Formula  Space group  Case  Functional  Result
pyrochlore Y2V2O7  -  -  harmonic phonons in HSE06 (with PBEsol+U's Born charges)  lowest zone-center optical phonon frequency (HSE06, imaginary shown as negative) 57 cm-1; highest Γ-point phonon frequency without LO-TO splitting (HSE06) 774 cm-1; phonon ω_min over cell-doubling q (HSE06, < 0 if imaginary) -52 cm-1; wavenumber of the largest imaginary mode at the HSE06 level (written as negative, 0 if absent) -52 cm-1; HSE06 maximum phonon frequency ω_max 797 cm-1
NaLi2VO4  I-42m, no. 121  -  r2SCAN+U  average volume per atom 11.3 Å³/atom
BaCoN  Pnma, no. 62  -  r2SCAN  max. atomic moment 1.54 μB; net magnetization 0.00 T
GdMg11FeSi11O36  P1, no. 1  -  r2SCAN  computed band gap E_g 2.00 eV
LaSb3O9  P21/m  -  r2SCAN  bulk modulus K 141 GPa
Rh5Bi8  C2/m  (100) surface  RPBE  DFT-RPBE adsorption energy E_ads of C 3.62 eV
Mn4Fe10Hg3  P-4m2  -  r2SCAN  enthalpy of formation 0.06 eV atom⁻¹
Nb2GeB3  Cmcm  -  r2SCAN  density 7.39 g/cc; decomposition energy ΔE_d (compound minus competing phases) 95 meV/atom; cohesive energy of the solid 6.47 eV atom⁻¹; electronic DOS g(E_F) 0.32 per eV per atom
KSr2Ir6Ge2Si2As2(001) surface  I4/mmm, no. 139  -  r2SCAN  γ_surf 0.34 J/m2
La2CuGa3  P-6m2, no. 187  -  r2SCAN  density 6.55 g/cc; decomposition energy ΔE_d (compound minus competing phases) 27 meV/atom; cohesive energy of the solid 4.02 eV atom⁻¹; electronic DOS g(E_F) 0.74 per eV per atom
ordered ZnBeSe1.5S0.5  Pmn21, no. 31  -  r2SCAN  high-frequency dielectric constant ε_∞ (r2SCAN) 5.78
Rb5In4I9  P4/mmm, no. 123  -  r2SCAN+rVV10  density 4.79 g/cc; decomposition energy ΔE_d (compound minus competing phases) 34 meV/atom; cohesive energy of the solid 2.69 eV atom⁻¹
Mg2RhH6  Fm-3m, no. 225  -  r2SCAN  enthalpy of formation -0.27 eV atom⁻¹
NaY2Se3  P63/mmc  -  r2SCAN  average volume per atom 25.2 Å³/atom
Be2BPN4  I-42m, no. 121  -  DD-r2SCANH  DD-r²SCANH E_g(min. direct) − E_g(fundamental) 0.00 eV
S4O11  P1, no. 1  -  HSE06  computed band gap E_g 4.47 eV